Calculated properties

We ran r2SCAN on CdZn3Se2Te2 [Pm] (-3.6% biaxial strain in the (010) plane, other dimensions held) and found that its mean in-plane stress σ∥ (positive = tensile) is -5.220 GPa.
We ran SOGGA on Ba2Zn4Bi3P [C222] (+3% biaxial strain in the (001) plane) and found that its mean in-plane stress σ∥ (positive = tensile) is 2.420 GPa.
When tungsten(VI) oxide (WO3) [#113] (-2.25% isotropic strain within the (100) plane) is calculated with PBEsol (remark: doubtful: two programs disagree under PBEsol), the mean in-plane stress σ∥ (positive = tensile) is -3.089 GPa.
When BaLaNO [#160] (+0.5% isotropic strain within the (10-10) plane) is calculated with PBEsol, the mean in-plane stress σ∥ (positive = tensile) is 0.232 GPa.